Simulation summary

| Compound | Space group | Case | Method | Remark | Result |
|---|---|---|---|---|---|
| orthorhombic barium titanium oxide | - | +1.5% uniaxial deformation along [100] | PBE | - | energy relative to the unstrained structure 1.597 meV atom⁻¹; σ$_{uniaxial}$ (tensile > 0) 2.602 GPa |
| ditantalum silicide (Ta$_2$Si) | No. 140 | under biaxial strain of +1.5% in the (100) plane | PET-OMat-S (machine-learned potential) | - | energy relative to the unstrained structure 7.162 meV atom⁻¹; mean in-plane stress σ$_∥$ (positive = tensile) 4.756 GPa |
| AuNiO$_2$ | No. 194 | +1.5% uniaxial deformation along [1$\bar{1}$00] | MACE-MPA-0 (machine-learned potential) | - | energy relative to the unstrained structure 0.816 meV atom⁻¹; σ$_{uniaxial}$ (tensile > 0) 1.449 GPa |
| ordered Hf$_{0.5}$Zr$_{0.5}$TiNbN$_3$ | No. 156 | under biaxial strain of -2.4% in the (0001) plane | PBEsol | doubtful | energy relative to the unstrained structure 19.63 meV atom⁻¹ |